Au (gold) (I4/mmm, No. 139) by PBEsol => mass density 18.78 g/cm3, nearest-neighbor distance averaged over all atoms 2.848 Å, average of the 14 shortest interatomic distances from the Au site 3.032 Å [measured: Au (ccp, Fm-3m): density = 19.32 g/cm³ (293 K)]
Na2InBiI6 (R3), +1% biaxial strain in the (0001) plane, other dimensions held by LDA (remark: doubtful) => average electron effective mass 0.60 m₀
Mg<sub>3</sub>Y<sub>2</sub>O<sub>6</sub> (R3m, No. 160) by r2SCAN (remark: doubtful) => average electron effective mass 0.69 m₀
Sc<sub>3</sub>Ag<sub>2</sub>Si<sub>4</sub> (C2/m, No. 12), at the lattice parameters of Sc<sub>3</sub>Cu<sub>2</sub>Si<sub>4</sub> by PBEsol => computed VBM–CBM gap 0.0 eV
Ag<sub>4</sub>Au<sub>5</sub>Cu (P2/m, No. 10) by r2SCAN => electronic density of states near the Fermi level (within about 0.2 eV) 0.246 states/eV per atom, arithmetic mean of the Voigt and Reuss shear moduli 19.36 GPa, Young's modulus E in the Hill approximation 55.27 GPa, Poisson's ratio (Voigt–Reuss–Hill average) 0.428, longitudinal acoustic velocity (polycrystalline average) 3.240 km/s, aggregate shear-wave velocity V<sub>S</sub> 1.152 km/s
Sr<sub>6</sub>IrO (P-31m, No. 162), +0.8% uniaxial deformation along [0001] by r2SCAN => cell parameter a 7.220 Å, cell parameter along the c axis 7.174 Å, mass density 3.764 g/cm3, nearest-neighbor distance averaged over all atoms 2.710 Å, shortest Ir–neighbor distance in the first coordination shell 2.873 Å, distance from iridium to the furthest atom in its first coordination sphere 2.873 Å
TaNbWMo (F-43m) by PBEsol => electronic density of states near the Fermi level (within about 0.4 eV) 0.710 states/eV per atom
TlNiAlF6 (P312) by HSE06 => magnetic moment per atom 0.2 μ_B/atom